formula; case; theory; remark; activation barrier (from the adsorbed state) [eV]; transition-state energy (relative to the separated reactants) [eV]; reverse barrier (from the adsorbed products) [eV]; overall barrier (largest rise from any state to a later one, desorption included) [eV]
α-cristobalite SiO2(101) with 4.9 single silanols per nm²; reaction O-H* + Ti(OtBu)4 → O-Ti(OtBu)3* + tBuOH (first ligand exchange), 1.63 nm² cell; r²SCAN+rVV10; this method missed its lab check on barriers; 0.45; -0.88; 0.17; 0.45